Computed values

compound, symmetry, system, theory, remark, result
(1 1 0) NbLaO4 surface, Cmc21, slab thickness = 7.6 Å, HSE06, -, surface energy 0.83 J m-2
SnCa4P, P4/mmm, "In atom occupying a Sn lattice site, 1 out of 4", r²SCAN, -, unit-cell edge length a 5.101 angstrom; lattice constant c 7.179 angstrom; average bond length at the dopant site (8 nearest neighbors) 3.139 angstrom; atomic volume change ΔΩ/Ω0 0.904 %
(1 0 0) InCu2Pd8 surface, C2/m, slab thickness = 13.2 Å, r²SCAN+SOC, doubtful, "near-Fermi-level density of states (DOS, window half-width ≈ 0.2 eV) 0.830 states/eV per atom"
Ti5V3Al2N6, P3m1, "Bi substituting for Ti (site 2 of 5), 5% Bi", LDA, -, "near-Fermi-level density of states (DOS, window half-width ≈ 0.4 eV) 0.533 states/eV per atom"